r²SCAN+rVV10 gives an F atom (bonded to Mo, and to Ta of the surface; one of 4 alike) of intact adsorbed MoF6 on structurally distorted (100)-oriented cubic TaN with a bare surface (adsorbed at a surface density of 0.65 × 10¹⁴ per cm²) (remark: the thin slab distorts; the surface is metastable, as it has a lower form; at best metastable, as a reacted form is lower) a F–Mo bond length of 2.10 Å, a F–Ta(surf) bond length of 2.06 Å and a height z (z = 0 at the top heavy atom of the adsorbate-free surface) of 1.4 Å.
r²SCAN+rVV10 gives the reaction Zn* + pyridine(g) → Zn(py)* (py = pyridine) at a top Zn atom (originally bonded to 4 F and 1 O) on fluorinated wurtzite ZnO(10-10), with 11.9 F per nm² (1.34 nm² cell) (remark: not checked against measurements; a state may be metastable; the surface is metastable, as it has a lower form) a reaction energy of ligand uptake of -1.37 eV.
PBEsol gives the layered Ruddlesden-Popper perovskite Ba4Zr3O10 (fully relaxed) (remark: not checked against measurements) an energy relative to 3 perovskite BaZrO3 + 1 rock-salt BaO of -207.1 meV per formula unit.
TASK predicts that near-interface oxygen vacancy in a-Al2O3/a-InGa3Zn2O8 (3.1 Å from interface 2 in a-Al2O3, coordinated by 3 Al) (remark: one site in one model; one charge is only metastable; a lower structure may be missing; the same calculation in HSE06 missed its lab check) has a +2/+1 trap level above the valence band edge of amorphous InGa3Zn2O8 of 3.45 eV and a +2/0 trap level above the valence band edge of amorphous InGa3Zn2O8 of 3.23 eV.
PBEsol gives wurtzite GaN doped with 16.7% Gd on the cation sites (zero stress, one Ga40Gd8N48 special quasirandom structure (SQS)) (remark: not checked against measurements) a thickness-mode electromechanical coupling coefficient kt² of 4.3 %.
optB88-vdW//rev-vdW-DF2 gives CH3O adsorbed on Ru(0001) precovered with 1.3 (EtCp) per nm² (1.59 nm² cell) (remark: the same calculation in rev-vdW-DF2 missed its lab check on clean surfaces; the clean surface's cell may differ in width) an adsorption energy relative to that on the clean surface (positive = destabilized) of 0.09 eV.
optB88-vdW//r²SCAN+rVV10 predicts that the reaction [C2H3O2]* + Ru(tmm)(CO)3 → [C2H3O2]Ru(tmm)(CO)2* + CO (Ru(tmm)(CO)3 = tricarbonyl(trimethylenemethane)ruthenium) at a full inhibitor layer of acetic acid (bound by AcOH + OH* → C2H3O2* + H2O; 5.6 per nm²) on Cu2O(100) model of the Cu native oxide, with 5.6 bridging OH sites per nm² (1.43 nm² periodic slab model) (remark: not checked against measurements; an unconfirmed saddle) has an apparent barrier (transition state vs. separated reactants) of 1.26 eV and a ΔE‡ (from the adsorbed state) of 1.83 eV.
DD-RSH-CAM predicts that Sc on Hf's site in 1T-HfS2 (P-3m1) has a nearest-neighbour Sc–S distance, charge state -1 of 2.56 Å and a Sc off-site displacement, q = -1 of 0.00 Å.